Computed values

Task: estimate the HSE06 hybrid DFT result for a (100)-oriented surface of zircon-type TmVO4 (terminated by O over TmVO2, from the bulk band edges) (remark: 4f levels left out).
Answer: ionization energy 8.80 eV

Q: What does r2SCAN with HSE06 band edges give for the H interstitial in ordered BeSe0.5S0.5 (I-42d, no. 122) (defect formation energy minimized over growth conditions)?
A: The formation energy at the VBM for charge state +1 is 0.87 eV, the formation energy at the VBM for charge state 0 is 3.24 eV and the formation energy at the VBM for charge state -1 is 4.66 eV.

Task: estimate the HSE06 hybrid DFT result for Mg on the Ba site in BaMg2P2 (P-3m1, no. 164) (remark: further charges may be stable).
Answer: transition level (0/+2) above E_v 0.13 eV and transition level (0/+2) below E_c 1.66 eV

Q: What does r2SCAN meta-GGA give for a random alloy of Ta0.5Cr1.5AlC (P63/mmc)?
A: The atomic volume is 12.2 Å³ per atom.

Task: estimate the r2SCAN+rVV10 with HSE06 band edges result for interstitial As in Sr4As2O (I4/mmm).
Answer: acceptor level (-1/0) above E_v 0.57 eV and acceptor level (-1/0) below E_c 1.26 eV

Q: What does r2SCAN+rVV10 give for a (100)-oriented surface of C8H16FeN4Na2O4S2 (P21/c, no. 14) (terminated by a half-occupied layer of Na over 2 H)?
A: The change in distance of the outermost Na atoms from the slab midplane on relaxation is -0.55 Å.

Q: What does r2SCAN+rVV10 with HSE06 band edges give for an In monovacancy in CuAu-I In0.5Al0.5As?
A: The zero-phonon line (ZPL) for electron capture at q = -1 is 0.78 eV, the reorganisation energy λ for electron capture by a centre of charge -1 is 0.23 eV, the average phonon energy ⟨ħω⟩ for electron trapping at a defect of charge -1 is 24 meV, the lower limit of the Huang-Rhys parameter for electron capture at q = -1 is 9.7, the classical NMP barrier (e⁻ capture, initial charge state -1) is 0.33 eV and the PL peak position for radiative electron capture by the -1 charge state is 0.55 eV.

Task: estimate the r2SCAN with HSE06 band edges result for substitutional Ge on the Dy site in C-type Dy2O3 (8a site at (0, 0, 0)) (remark: 4f levels left out).
Answer: transition level (-1/+1) above E_v 3.55 eV and transition level (-1/+1) below E_c 1.93 eV